compound & symmetry & system & theory & density of electronic states g(E) within roughly 0.2 eV on either side of the Fermi level [states/eV per atom] \\
\hline
AgIn & Pm & under biaxial strain of +1.6% in the (001) plane, other dimensions fixed & DFT (LDA) & 0.319 \\
MgTaHg₆ & P6̄m2 & - & DFT-PBEsol & 0.470 \\